First-principles data

At the r²SCAN level, Cu7Se4 in P-3m1, #164 shows a volumetric mass density of 6.37 g cm⁻³, an energy above the convex hull of competing phases of 27 meV atom⁻¹, an atomization energy per atom of 3.54 eV per atom and a DOS at EF of 0.31 per eV per atom.

According to r²SCAN+rVV10, Ba4GeTe2 in I-42d, #122 has a volumetric mass density of 5.31 g cm⁻³, an energy above the convex hull of competing phases of 12 meV atom⁻¹ and an atomization energy per atom of 4.05 eV per atom.

At the r²SCAN level, Ba8Hf6O19(O2) in C2, #5 shows a volumetric mass density of 7.80 g cm⁻³ and an atomization energy per atom of 6.70 eV per atom.

At the GGA-PBEsol level, Nd5AgCdBi in Fmmm, #69 shows a volumetric mass density of 8.18 g cm⁻³, an energy above the convex hull of competing phases of 44 meV atom⁻¹ and a DOS at EF of 1.05 per eV per atom.

At the r²SCAN level, La2CuScO6 in P2_1/c, #14 shows a volumetric mass density of 6.41 g cm⁻³, an energy above the convex hull of competing phases of 48 meV atom⁻¹ and an atomization energy per atom of 6.28 eV per atom.

According to r²SCAN+U, Mn4Nb2O9 in P-3c1, #165 has a volumetric mass density of 5.20 g cm⁻³ and an energy above the convex hull of competing phases of -29 meV atom⁻¹. Experiment gives Mn4Nb2O9 (P-3c1) a density of 5.19 g/cm³ (298 K, X-ray density).

According to r²SCAN, Ti4WC5 in I4/m has a volumetric mass density of 7.15 g cm⁻³, an atomization energy per atom of 7.32 eV per atom and a DOS at EF of 0.259 per eV per atom.

At the r²SCAN+rVV10 level, Zn3Sn2Ge5P6 in I-43m, #217 shows a volumetric mass density of 4.68 g cm⁻³, an energy above the convex hull of competing phases of 16 meV atom⁻¹ and an atomization energy per atom of 3.54 eV per atom.

According to r²SCAN+rVV10, Ca9CdSiAs10 in P-6, #174 has a volumetric mass density of 3.53 g cm⁻³, an energy above the convex hull of competing phases of 462 meV atom⁻¹, an atomization energy per atom of 3.40 eV per atom and a DOS at EF of 0.18 per eV per atom.

At the r²SCAN0 level, CsAg7Bi8F32 in P4/mmm, #123 shows a volumetric mass density of 7.06 g cm⁻³ and an energy above the convex hull of competing phases of 36 meV atom⁻¹.

At the r²SCAN level, Hf2(BO4)(AsO4) in I-4, #82 shows a volumetric mass density of 8.36 g cm⁻³, an energy above the convex hull of competing phases of 148 meV atom⁻¹ and an atomization energy per atom of 6.40 eV per atom.

According to r²SCAN+rVV10, Ga4Si9P10Te3 in Pm-3, #200 has a volumetric mass density of 4.05 g cm⁻³, an energy above the convex hull of competing phases of 71 meV atom⁻¹ and an atomization energy per atom of 3.97 eV per atom.

At the r²SCAN+rVV10 level, Cs2(N3)I in I4/mmm, #139 shows a volumetric mass density of 4.09 g cm⁻³, an energy above the convex hull of competing phases of -5 meV atom⁻¹ and an atomization energy per atom of 3.67 eV per atom.

According to r²SCAN+rVV10, TaTeSe in P-3m1, #164 has a volumetric mass density of 8.57 g cm⁻³, an energy above the convex hull of competing phases of 26 meV atom⁻¹, an atomization energy per atom of 5.17 eV per atom and a DOS at EF of 0.13 per eV per atom.

According to r²SCAN, Hf7Ti2Hg6 in P-3c1 has a volumetric mass density of 13.15 g cm⁻³, an energy above the convex hull of competing phases of 137 meV atom⁻¹, an atomization energy per atom of 3.79 eV per atom and a DOS at EF of 0.56 per eV per atom.

According to LAK, Mg10Zn11Al2Si21P44 in C2, #5 has a volumetric mass density of 2.77 g cm⁻³ and an energy above the convex hull of competing phases of 15 meV atom⁻¹.

At the r²SCAN level, Nd3SmPa4O16 in P-4m2, #115 shows a volumetric mass density of 8.99 g cm⁻³ and an energy above the convex hull of competing phases of 21 meV atom⁻¹.

At the r²SCAN level, CoPd2As6 in Pbca, #61 shows a volumetric mass density of 7.69 g cm⁻³, an energy above the convex hull of competing phases of 45 meV atom⁻¹, an atomization energy per atom of 3.63 eV per atom and a DOS at EF of 0.37 per eV per atom.

According to r²SCAN, V2Al5Ge in P-4m2, #115 has a volumetric mass density of 4.46 g cm⁻³, an atomization energy per atom of 4.14 eV per atom and a DOS at EF of 0.414 per eV per atom.

According to r²SCAN, Mn4Ir7Si6 in Im-3m, #229 has a volumetric mass density of 11.79 g cm⁻³, an atomization energy per atom of 5.93 eV per atom and a DOS at EF of 0.452 per eV per atom.

At the r²SCAN level, Cs2Pd3Se4 in Fmmm, #69 shows a volumetric mass density of 5.63 g cm⁻³, an energy above the convex hull of competing phases of -84 meV atom⁻¹ and an atomization energy per atom of 3.51 eV per atom.

At the r²SCAN+rVV10 level, CsGaTe2 in C2/c, #15 shows a volumetric mass density of 4.88 g cm⁻³ and an atomization energy per atom of 3.10 eV per atom.

According to r²SCAN, HfNi15Cu14H16 in P4 has a volumetric mass density of 8.78 g cm⁻³, an atomization energy per atom of 3.67 eV per atom and a DOS at EF of 0.292 per eV per atom.

According to optB86b-vdW, SiPN in Pnma has a volumetric mass density of 2.85 g cm⁻³ and an energy above the convex hull of competing phases of 148 meV atom⁻¹.